Computed values

thermal atomic layer deposition of iridium on the Ir(211) surface from CpIr(η4-C4H6) followed by H<sub>2</sub>O, doses: 10 Pa for 2 s then 100 Pa for 10 s, with 5 s purges
functional: a mean-field microkinetic model on RPBE//rev-vdW-DF2 (worse than guessing on published processes)
remark: this model missed its lab check; every site acts as a step edge in the model; the precursor already loosens a ligand as it lands; the model has no sink for the precursor's carbon, so any that stays limits growth; no growth of Ir, with solid C favoured; that may be false, as this functional puts deposition too far uphill
net Ir GPC at 100 °C: 0.00 atoms/nm²